DFT results

Li2SrPuO6 (R-3) was studied in r2SCAN shifted to the HSE06 gap+SOC, where its n(0) equals 2.15, its ε_inf equals 4.60, its n(589 nm) equals 2.71, its birefringence Δn at long wavelengths equals 0.195, its birefringence at 589 nm equals 0.756 and its direct absorption onset at α = 1 μm⁻¹ equals 2.27 eV.

Within r2SCAN+U+rVV10, Cs3NiCl7 (P4/mbm) is found to have an energy separation ΔE to the next valence band of 0.00 eV.

Within r2SCAN+rVV10, C24H16Cd2N18 (P-1) is found to have a bulk modulus of 13 GPa.

V2Pd3Pt4 (C2/m) was studied in DFT-r2SCAN, where its V-site V_zz equals 0.83 ×10²¹ V/m², its (V_xx − V_yy)/V_zz at the V site equals 0.86, its absolute value of the nuclear quadrupole coupling constant of vanadium equals 1.04 MHz and its V NQR frequency ν_NQR (highest line) equals 0.206 MHz.

dititanium trioxide (Cm) was studied in r2SCAN+U, where its average atomic basin volume of titanium from Bader analysis equals 8.4 Å³ and its average atomic basin volume of oxygen from Bader analysis equals 12.8 Å³.

GaVO2 (C2/m) was studied in DFT-HSE06, where its theoretical band gap equals 0.00 eV.

Within DFT-r2SCAN, Sc2Ni3Cu (P63/mmc) is found to have an atomic volume of 13.7 Å³ per atom.

AgIn3As2Se2 (P-4m2) was studied in DFT-HSE06, where its theoretical band gap equals 0.49 eV.

ScInF4 (C2/c) was studied in DFT-r2SCAN, where its E_hull equals 16 meV atom⁻¹, its energy of cohesion equals 5.10 eV per atom and its density ρ equals 4.04 g cm⁻³.

Y3N2S (P63/mmc) was studied in DFT-r2SCAN, where its absolute value of the nuclear quadrupole coupling constant of sulfur equals 4.92 MHz and its S NQR frequency ν_NQR (highest line) equals 2.46 MHz.

Mn3PtS8 (R-3m) was studied in r2SCAN+rVV10 shifted to the HSE06 gap, where its n(E ⊥ c) at 589 nm equals 3.97 and its refractive index along the c axis at 589 nm equals 3.33.

anti-ThCr2Si2-type Gd2BiO2 was studied in DFT-r2SCAN, where its N(E_F) equals 0.13 per eV per atom.

Within r2SCAN+rVV10 shifted to the HSE06 gap, TlScIn2Cl6 (R-3) is found to have a n(E ⊥ c) at 589 nm of 2.12 and a refractive index along the c axis at 589 nm of 2.20.

Rb3SrZn2F9 (P-3m1) was studied in DFT-r2SCAN, where its average atomic basin volume of rubidium from Bader analysis equals 24.1 Å³, its average atomic basin volume of strontium from Bader analysis equals 15.9 Å³, its average atomic basin volume of zinc from Bader analysis equals 8.6 Å³ and its average atomic basin volume of fluorine from Bader analysis equals 14.8 Å³.

CsRhS2 (R-3m) was studied in DFT-HSE06, where its theoretical minimum vertical gap between the valence and conduction bands equals 2.30 eV and its theoretical band-gap energy (incl. SOC) equals 2.13 eV.

Within r2SCAN+rVV10 shifted to the HSE06 gap, C15H12F3N3 (P-1) is found to have an index of refraction at 44° to the a-axis for a wavelength of 589 nm of 1.53, a refractive index at 589 nm in a direction 56° from the b axis of 1.87 and a refractive index at 589 nm in a direction 43° from the b axis of 2.35.